Simulation summary

Q: What does PBEsol on HSE06 geometries give for interstitial H (charge -1; 1.9 Å into the Si from the interface; nearest its centre are H at 0.0 Å, Si at 1.7 Å and Si at 2.4 Å) in a stack of pseudomorphic Ge on Si(001) (remark: atoms' shifts narrowly missed their lab check; one small model of the interface)?
A: The initial-state shift in the 2p binding energy of one silicon atom caused by the defect centered 1.7 Å away is -0.41 eV, the initial-state shift in the 2p binding energy of one silicon atom caused by the defect centered 2.4 Å away is -0.28 eV, the mean defect-induced chemical shift of the silicon 2p binding energy (initial state, 2 atoms at 2.5 Å from the defect centre) is -0.27 eV, the mean defect-induced chemical shift of the silicon 2p binding energy (initial state, 2 atoms at 2.7 Å from the defect centre) is -0.37 eV, the initial-state shift in the 2p binding energy of one germanium atom caused by the defect centered 2.7 Å away is -0.35 eV and the mean defect-induced chemical shift of the silicon 2p binding energy (initial state, 3 atoms at 2.9 Å from the defect centre) is -0.21 eV.

Task: estimate the PBEsol on HSE06 geometries result for an O vacancy (charge 0; 0.6 Å into the amorphous SiO2 from the interface; nearest its centre are Si at 1.3 Å, Hf at 2.1 Å and O at 2.4 Å) in a stack of m-HfO2(001) on a-SiO2 (remark: atoms' shifts narrowly missed their lab check; one small model of the interface).
Answer: initial-state shift in the 2p binding energy of one silicon atom caused by the defect centered 1.3 Å away -0.62 eV, initial-state shift in the 4f binding energy of one hafnium atom caused by the defect centered 2.1 Å away 0.18 eV, initial-state shift in the 1s binding energy of one oxygen atom caused by the defect centered 2.4 Å away -0.38 eV, initial-state shift in the 1s binding energy of one oxygen atom caused by the defect centered 2.5 Å away 0.19 eV, initial-state shift in the 1s binding energy of one oxygen atom caused by the defect centered 2.6 Å away 0.07 eV and initial-state O 1s core-electron binding energy shift (ΔCEBE) induced by the defect on one atom lying 2.7 Å from its centre, the 3rd of 3 classes at that radius from highest to lowest value -0.36 eV